Calculated properties

According to vdW-DF2, the PH$_{3}$ adsorption complex on clean Ru(10-10) (undissociated, 1.09 molecules/nm²) (remark: at best metastable, as a reacted form is lower in r2SCAN+rVV10) has a shortest bond length between an P atom of the adsorbate and an Ru atom of the surface of 2.36 Å.